Compound & Symmetry & System & Theory & Remark & Result \\
\hline
Ru$_{3}$PtGa$_{4}$ & No. 166 & (10$\bar{1}$0)-oriented surface, film thickness 6.1 Å & HSE & - & vacuum work function 4.54 eV \\
InAsS & P21/m & - & GGA-PBEsol & - & cell length a 3.967 Å; cell parameter along the b axis 3.844 Å; cell parameter along the c axis 8.414 Å; theoretical density 5.750 g cm⁻³; average nearest-neighbour interatomic distance 2.543 Å; average distance from As to its 3 nearest neighbors 2.573 Å \\
YScIn$_{2}$N$_{4}$ & No. 99 & point defect Hg$_{In}$ (site 1 of 2), site fraction 1/8 & GGA-PBEsol & - & calculated energy gap between occupied and unoccupied states 0.000 eV \\
21R-silicon carbide & - & point defect In$_{Si}$ (site 5 of 7), 14.3% In doping & SCAN & doubtful & total spin magnetic moment of the cell 0.235 μB; highest spin magnetic moment among all atomic sites 0.130 μB \\
LaO$_{2}$ & No. 38 & (010)-oriented surface, film thickness 3.7 Å & GGA-PBEsol & - & conduction band minimum below the vacuum level 1.18 eV \\
MgHfCuZn & F-43m & - & mBEEF & - & calculated VBM–CBM gap 0.00 eV \\
Hf3Ti3GeSi2 & P-62m & - & r2SCAN+D3(BJ)-ATM & - & calculated VBM–CBM gap 0.00 eV \\
TiFePt$_{2}$ & No. 139 & (100)-oriented surface, film thickness 3.8 Å & r²SCAN & doubtful & average nearest-neighbour interatomic distance 2.661 Å; vertical distance between the film's topmost and bottommost nuclei 1.878 Å; shortest interatomic contact 2.661 Å \\
La$_{2}$CuAl$_{6}$Si$_{4}$ & No. 166 & point defect Sr$_{La}$, site fraction 1/8 & HISS & - & density of states within about 0.4 eV of the Fermi energy 0.207 states/eV per atom \\
FeCoNi3 & Cm & - & r2SCAN+rVV10 & - & total magnetic moment per atom 1.38 μ_B/atom \\
MnFe & No. 187 & - & HSE12s & - & calculated VBM–CBM gap 0.00 eV \\
La$_{2}$Rh$_{2}$Bi & No. 127 & - & GGA-PBEsol & - & mean atomic volume 23.0 A^3/atom \\